Calculated properties

Formula; Case; Functional; Remark; Result
the gas-phase reaction IrHF4 → IrF3 + HF; -; CCSD(T)//PBE0-D3(BJ); "not checked against measurements; spin-orbit coupling is treated only roughly; a ground state's spin is unsure; the program warned about an electronic state"; reaction enthalpy at 298 K 20.6 kJ/mol
wurtzite CoO(0001) with 5.7 bridging OH per nm² (a model of native cobalt oxide); "HfCl4 adsorbed on a full inhibitor layer of aniline (bound by aniline + OH* → C6H6N* + H2O; 3.6 per nm²), 1.40 nm² cell"; transition-state theory on optB88-vdW//r²SCAN+rVV10; "not checked against measurements; this method nearly closes the oxide's gap; with estimated vibrations"; "Arrhenius activation energy of molecular desorption (250 °C) 2.51 eV; log10 of the rate constant of molecular desorption in s⁻¹ (150 °C) -12.0; log10 of the rate constant of molecular desorption in s⁻¹ (250 °C) -6.3; log10 of the rate constant of molecular desorption in s⁻¹ (350 °C) -2.4"
initially bare Ni(110), after adsorbing 8.8 H per nm²; 0.68 nm² cell; rev-vdW-DF2//r²SCAN+rVV10; "its electronic state is in doubt; r2SCAN+rVV10 missed its lab check on level shifts"; "work function 4.90 eV; change in work function from the unmodified surface 0.12 eV"
pseudomorphic Ru overlayer on Ir(100); 2 monolayers; r²SCAN+rVV10; -; "work function 4.97 eV; shortest distance from the first layer to substrate Ir 2.74 Å; Bader charge per atom of the first layer 0.20 e; magnitude of the top layer's Hirshfeld spin moment per atom 0.00 μB; top layer's d-band centre relative to the Fermi level -1.44 eV"
α-trisilicon tetranitride; interstitial Ar; DFT-HSE06; "the carriers may be the host's own; a lower state may be missing; a charge may not be stable; this method missed its lab check"; lowest stable charge -2 e
free pair of neutral yttrium and indium atoms; lowest electronic state found, head-on collision, by centre-of-mass energy; scalar-relativistic CCSD(T); not checked against measurements; "distance of closest approach (at 10 eV) 1.827 Å; distance of closest approach (at 30 eV) 1.526 Å; distance of closest approach (at 100 eV) 1.201 Å; distance of closest approach (at 300 eV) 0.935 Å; distance of closest approach (at 1000 eV) 0.692 Å; distance of closest approach (at 3000 eV) 0.4874 Å"
amorphous TiO2 with 4.1 OH per nm²; "reaction O-H* + Hf(NMe2)4 → O-Hf(NMe2)3* + HNMe2 (Hf(NMe2)4 = tetrakis(dimethylamido)hafnium) at a full inhibitor layer of acetylacetone (enol) (bound by Hacac + OH* → C5H7O2* + H2O; 2.0 per nm²), less one molecule per cell,, 1.46 nm² cell, gas at 10 Pa"; transition-state theory on HSE06-D3(BJ)//r²SCAN+rVV10; "not checked against measurements; one patch of a glass that a learned potential made; with estimated vibrations"; "Arrhenius activation energy of the reaction from the adsorbed state (250 °C) 0.58 eV; log10 of the rate constant of the reaction from the adsorbed state in s⁻¹ (250 °C) 7.5; log10 of the reverse rate constant in s⁻¹ (250 °C) 1.6; log10 of the reaction probability per collision (250 °C) -0.1"
Sc-doped wurtzite AlN (33.3% of cations replaced), dopants in full columns along [0001]; stress-free, Al32Sc16N48 cell, lowest unconstrained path found for polarization reversal in 48 formula units; r²SCAN+rVV10; not checked against measurements; switching barrier 76.9 meV per formula unit